Simulation summary

Calculations on KIr$_2$As$_2$ in I4/mmm with r2SCAN yield a r2SCAN electron-phonon resistivity at 300 K in the lowest-resistivity direction of 21.64 uOhm cm, a maximum-to-minimum directional resistivity ratio from the r²SCAN functional of 5.89, a ρ$_{ph}$(77 K) from Ziman's resistivity formula of 5.41 uOhm cm, a phonon-limited temperature coefficient of resistivity α (r2SCAN, 300 K) of 0.35 % per K, a Drude momentum relaxation time at T = 300 K calculated with r²SCAN of 13.9 fs and a plasma energy ħω_p (r2SCAN) of 3.43 eV. With a symmetry test for piezoelectricity, we obtain for NaSr$_2$IO$_6$ in R-3 a maximum energy harvesting figure of merit e$_{31}$,f²/ε of 0.0 GPa, a hydrostatic piezoelectric charge coefficient of 0.0 pC/N, a maximum shear piezoelectric coefficient of 0.0 pC/N and a largest squared coupling factor of the thickness-shear mode of 0.0 %. With r2SCAN+D4, we obtain for Ge$_4$TeSe$_3$ in P3m1 a CBM effective mass of 0.32 m0. With AMSET (r2SCAN's bands fitted to HSE06's, with spin-orbit coupling), we obtain for Zn$_5$TeSe$_4$ in I-4m2 (temperature: 300, bands: hse06, carriers: holes, doping: 19) a μ$_h$ (AMSET, 300 K) of 59 cm² V⁻¹ s⁻¹, an AMSET-calculated p-type mobility at 300 K along the axis with the second-highest mobility of 82 cm² V⁻¹ s⁻¹, a polar optical phonon (POP) fraction of intrinsic hole scattering at 300 K of 95 %, a hole POP scattering rate at 300 K (undoped crystal) of 51.7 per ps, a μ$_h$ (p = 10¹⁹ cm⁻³, 300 K, AMSET) of 53 cm² V⁻¹ s⁻¹ and an electrical conductivity σ computed with AMSET for 10¹⁹ cm⁻³ hole doping at 300 K of 84 S/cm. With r2SCAN, we obtain for yttrium platinum antimonide in P6$_3$mc a formation energy per atom of -1.24 eV/atom. With r2SCAN, we obtain for Sr2InN in Cmcm a density ρ of 4.83 g/cc, an E$_{compound}$ − E$_{competing}$ phases of 18 meV atom⁻¹, a cohesive energy of 3.34 eV/atom and a N(E$_F$) of 0.36 per eV per atom. Calculations on NaLiPdTe$_2$ in Cmc2$_1$ with r2SCAN yield a cell volume per atom of 25.1 Å³ per atom. With r2SCAN+D4, we obtain for GePSeS$_2$ in P2$_1$/c an ε$_s$ of 12.7.